Simulation summary

compound, space group, system, functional, remark, result
anatase TiO2, I41/amd, "Al on Ti's site next to Y on Ti's site, in its lowest form at each charge", DD-r²SCAN, its two charges lie on unlike sites or axes; not checked against measurements, "(0/-2) charge transition level above the VBM 1.34 eV; pressure dependence of the (0/-2) level above E_V, d(E_T − E_V)/dP -8 meV/GPa; pressure coefficient of the (0/-2) transition level relative to the conduction band, as depth below the CBM 6 meV/GPa"
baddeleyite-type HfO2, -, "Li_i-Ti_Hf complex, total spin moment of 1 μB in the +2 charge state and 0 μB in the +1 charge state", HISS, the same atoms are lower as another defect; the host itself traps this carrier about as well; this method missed its lab check, (+2/+1) charge transition level above the VBM 0.74 eV; (+2/+1) charge transition level below the CBM 5.84 eV